Mo on Y's site in YAG (Y3Al5O12) (space group Ia-3d) was studied in HSE, where its PL FWHM (300 K, hole capture, initial charge 0) equals 0.73 eV. Within DD-RSH-CAM, a silicon substitutional on sulfur in tungstenite (WS2) (space group P63/mmc) (remark: may be too deep) is found to have a PL FWHM (300 K, hole capture, initial charge -2) of 0.21 eV. A phosphorus substitutional on selenium in cristobalite-like GeSe2 (space group I-42d) was studied in HSE (remark: not checked against measurements), where its luminescence band width at 300 K for capture of an electron by the defect with charge 0 equals 0.31 eV. Substitutional palladium in diamond (C) was studied in HSE, where its luminescence band width at 300 K for capture of an electron by the defect with charge +1 equals 0.38 eV. Within HSE, phosphorus in an interstitial position in GeAsSe (space group Pnna) (remark: a lower state may be missing; this method missed its lab check on levels) is found to have a luminescence band width at 300 K for capture of an electron by the defect with charge 0 of 0.27 eV. Ir on Al's site in InAl7N8 (space group Cm) (an ordered alloy, on the 4b site with 4 N neighbours at a mean 1.90 Å) was studied in HSE, where its luminescence band width at 300 K for capture of an electron by the defect with charge +1 equals 0.59 eV. Within DD-RSH-CAM, a phosphorus substitutional on oxygen in alpha-BeO (remark: this method missed its lab check on levels) is found to have a luminescence band width at 300 K for capture of an electron by the defect with charge 0 of 0.88 eV. Within DD-RSH-CAM, a carbon substitutional on aluminum in MgAl2O4 spinel (remark: this method missed its lab check on levels) is found to have a PL FWHM (300 K, hole capture, initial charge 0) of 1.21 eV.